DFT results

Compound & System & Method & Remark & Minimum Ni–Si bond length [Å] & Maximum Ni–Si bond length [Å] & Substrate–adsorbate bond distance d(Ni–Ta) [Å] \\
\hline
clean NiSi(010) (Pnma setting, b the shortest axis) & surface Ni atom (bonded to 5 Si, and to Ta of the adsorbate; 0.2 Å below the adsorbate-free surface's top heavy atom) beside reacted TaCl5 (split into Cl3Ta (on Ni and Si) and 2 × Cl (on Si)), coverage 0.89 per nm² & r²SCAN+rVV10 & the thin slab distorts; the surface is metastable, as it has a lower form; other products may be lower & 2.27 & 2.55 & 2.51 \\